At the r2SCAN+rVV10 level, tetragonal (P42/nmc) Hf0.5Zr0.5O2 with Mg on 6.25% of the cation sites and Nb on 12.5% of the cation sites (stress-free, one quasi-random Hf13Zr13Nb4Mg2O64 cell) (remark: the tetragonal cell is distorted, and is tetragonal only on average) shows an ECN of Nb of 5.5, a mean bond length at Nb sites of 1.991 Å, an ECN of Hf of 6.5, a mean bond length at Hf sites of 2.127 Å, an ECN of Zr of 6.5 and a mean bond length at Zr sites of 2.139 Å.